crystal; space group; system; functional; remark; result
SrTiF5; C2/c; Pb substituting for Ti, 1 in 4; vdW-DF-cx; doubtful: it includes the strain energy of another functional's geometry; ΔE_sub 2.6 eV
Y₄RuIr₂; R-3m, rhombohedral; -; HSE12s; -; density of electronic states g(E) within roughly 0.4 eV on either side of the Fermi level 0.476 states/eV per atom
cubic double perovskite Ba2UZnO6; -; neutral uranium on the zinc site, 40-atom cell, chemical potentials of the pure elements; MACE-MPA-0+D3(BJ) (machine-learned potential); -; formation energy -4.6 eV
ordered LaSe₀.₈S₀.₂; I4/mmm, tetragonal; (100) slab, 8.5 Å film; HISS; -; vacuum work function 2.3 eV
KCdFCl2; P21/m; neutral K vacancy, 30-atom cell; HSE06 hybrid DFT; doubtful: the k-mesh, or the interpolation on it, may be too coarse; "theoretical widest band gap in the vicinity of the Fermi level 5.224 eV; theoretical electronic gap between occupied and empty levels 0.057 eV; largest single-site spin moment (m_max) 0.281 μB"
Janus SnSSe; P3m1, trigonal; -; DFT-LDA; doubtful; orientationally averaged effective hole mass (harmonic average) 0.615 mₑ
CaMgTaN3; P21/m; -; BEEF-vdW; -; average electron effective mass 0.53 mₑ
K2TaNbO6; Cm; neutral O vacancy (site 4 of 4), 30-atom cell; r2SCAN meta-GGA; -; "mean outward relaxation of the nearest neighbours around the defect 0.077 Å; maximum atomic displacement in the host lattice 0.165 Å"
RuAl₂; Fddd, orthorhombic; niobium substitutional on ruthenium (Nb_{Ru}), 1 in 8; optPBE-vdW; doubtful: it includes the strain energy of another functional's geometry; ΔE_sub 2.7 eV
Rb₂TiF₅; P4/mmm, tetragonal; tin substitutional on titanium (Sn_{Ti}), 1 in 4; r2SCAN meta-GGA; -; ΔE_sub 4.8 eV
Al₈P₅Bi₂As; Pm, monoclinic; -; PBEsol+D3(BJ); doubtful: it includes the strain energy of another functional's geometry; formation energy -0.3 eV/atom
Zr₄CuSe₄S₄; I-4m2, tetragonal; -; r2SCAN meta-GGA; -; density of electronic states g(E) within roughly 0.4 eV on either side of the Fermi level 0.306 states/eV per atom